Computed values

At the transition-state theory on r2SCAN+rVV10 level, the etch step (*O)SiF3 + CF3(g) → *O• + SiF3(CF3)(g) (CF3• breaking the last Si-O back bond, from the Si side; once the site has reacted with 1 HF) on amorphous SiO2 film surface carrying 4.1 fluorine atoms per nm² (initial bond lengths at one Si site: Si–F 1.56, 1.56, 1.57 Å, Si–O 1.60 Å, cell area 1.45 nm²) (remark: this method missed its lab check on barriers; one patch of a glass that a learned potential made; one site of one small amorphous model; semilocal DFT tends to lower or remove radicals' barriers; the products lie above the transition state; the surface is metastable, as it has a lower form) shows a log10 of the rate of crossing the barrier in s⁻¹ (from the gas at 1 Torr, per free site, 25 °C) of -41.0, a log10 of the rate of crossing the barrier in s⁻¹ (from the gas at 1 Torr, per free site, 250 °C) of -22.8, a log10 of the rate of crossing the barrier in s⁻¹ (from the gas at 1 Torr, per free site, 600 °C) of -12.9, a log10 of the rate constant of crossing the barrier in s⁻¹ (from the adsorbed state, 25 °C) of -36.3, a log10 of the rate constant of crossing the barrier in s⁻¹ (from the adsorbed state, 250 °C) of -15.8 and a log10 of the rate constant of crossing the barrier in s⁻¹ (from the adsorbed state, 600 °C) of -4.8.